Simulation summary

Q: What does GW (G₀W₀@HSE06) give for CdBe4SSe4 [I-4m2, tetragonal]?
A: The computed smallest direct gap is 3.779 eV.

Q: What does optB88-vdW give for CN [Pnnm, orthorhombic] (+0.5% uniaxial deformation along [010])?
A: The computed smallest direct gap is 4.645 eV.

Task: estimate the r²SCAN result for B3P2N [P3m1, trigonal].
Answer: computed smallest direct gap 1.196 eV

Q: What does DD-RSH-CAM give for rhombohedral indium monoselenide (-3% uniaxial deformation along [1-100])?
A: The computed smallest direct gap is 1.689 eV.
When unstrained InSe (rhombohedral, R3m) is measured, the smallest direct gap is 1.35 eV.

Q: What does B1WC give for CdHgZn2Se4 [Cm, monoclinic] (+2% uniaxial deformation along [100])?
A: The computed smallest direct gap is 1.159 eV.

Task: estimate the DD-r²SCANH result for TlHI2 [C2/c, monoclinic].
Answer: computed smallest direct gap 4.733 eV

Task: estimate the HISS result for Ga3Al2As4Sb [Cm, monoclinic].
Answer: computed smallest direct gap 2.035 eV and hole mass (harmonic mean over directions) 0.211 m_e

Q: What does GW (G₀W₀@HSE06) give for KTlS3 [Cmc21, orthorhombic] (under +1.12% shear between [001] and [010])?
A: The computed smallest direct gap is 2.317 eV.

Task: estimate the SCAN0 result for Mg4ZnS3Se2 [R3m, rhombohedral] ((0001)-plane biaxial strain: -1%).
Answer: computed smallest direct gap 4.295 eV

Task: estimate the GLLB-SC result for MgZn3S2Se2 [Amm2].
Answer: computed smallest direct gap 3.083 eV

Task: estimate the HSE result for Sn2ZrF8 [C2/m] (-2.4% biaxial strain in the (001) plane).
Answer: computed smallest direct gap 4.955 eV

Task: estimate the HSE result for Li2TlAsBr6 [R-3, rhombohedral].
Answer: computed smallest direct gap 3.286 eV and hole mass (harmonic mean over directions) 0.640 m_e

Task: estimate the DFT-LDA result for Pb4MgS3Se2 [I4mm].
Answer: computed smallest direct gap 0.330 eV

Task: estimate the GGA-PBEsol result for SrCu2O2 [I41/amd, tetragonal] (+1.6% uniaxial deformation along [110]).
Answer: computed smallest direct gap 1.653 eV
Experimentally, unstrained SrCu2O2 (tetragonal, I41/amd) has an optical gap of 3.3 eV (direct, approximate).

Task: estimate the HSE result for AcLuS3 [Cmcm, orthorhombic].
Answer: computed smallest direct gap 2.272 eV

Q: What does DFT-LDA give for LiTiPtIn [F-43m, cubic]?
A: The computed smallest direct gap is 1.422 eV.

Task: estimate the RS-DDH result for Li4AgAu3S4 [C2/m, monoclinic].
Answer: computed smallest direct gap 2.325 eV

Task: estimate the HSE result for W2SeS2Te [Cm, monoclinic] (+1% uniaxial deformation along [001]).
Answer: computed smallest direct gap 0.960 eV

Task: estimate the MS2 result for CaIn2Te4 [I4/m, tetragonal].
Answer: computed smallest direct gap 1.920 eV

Task: estimate the GGA-PBEsol result for SrK2SiS3Se [P1, triclinic].
Answer: computed smallest direct gap 3.052 eV

Q: What does r²SCAN give for BaCa3S4 [P4/mmm, tetragonal]?
A: The computed smallest direct gap is 2.588 eV.

Q: What does HSE give for KTaF6 [Fm-3m]?
A: The computed smallest direct gap is 8.693 eV.

Task: estimate the GLLB-SC result for NiAs-type BaO [P63/mmc].
Answer: computed smallest direct gap 5.373 eV
Experiment gives BaO (NaCl type, Fm-3m) a smallest direct gap of 3.98 eV (single crystal, 2 K, direct gap at X point).

Q: What does HSE give for AgTeO [P1, triclinic] ((001)-plane biaxial strain: -3%)?
A: The computed smallest direct gap is 1.590 eV.

Q: What does HSE give for Ba2Nb2O7 [C2/m] (+3% uniaxial strain along [010])?
A: The computed smallest direct gap is 5.799 eV.

Task: estimate the r²SCAN+SOC result for β-bismuth tetratitanate (+1% strain along the [010] axis, no transverse cell relaxation).
Answer: computed smallest direct gap 2.919 eV

Task: estimate the HSE result for CaAl2C2 [P-3m1, trigonal].
Answer: computed smallest direct gap 2.784 eV

Task: estimate the r²SCAN+rVV10 result for Cs2PbBr4 [C2/m, monoclinic] ((010)-plane biaxial strain: +2%).
Answer: computed smallest direct gap 3.467 eV

Task: estimate the DD-r²SCANH result for Li3PS3 [R3m].
Answer: computed smallest direct gap 4.362 eV

Task: estimate the HSE result for RbCaSbI6 [P312] (-0.75% biaxial strain in the (0001) plane).
Answer: computed smallest direct gap 3.300 eV, energy relative to the unstrained cell 0.328 meV/atom and mean in-plane stress, positive in tension -0.140 GPa

Q: What does HSE give for 33R-silicon carbide ((11-20)-plane biaxial strain: +0.5%)?
A: The computed smallest direct gap is 4.103 eV.
Measurements on unstrained SiC (cubic, F-43m) find a smallest direct gap of 6.0 eV (300 K).

Task: estimate the evGW@r²SCAN result for K6Au4BrCl [I4/mmm, tetragonal].
Answer: computed smallest direct gap 1.974 eV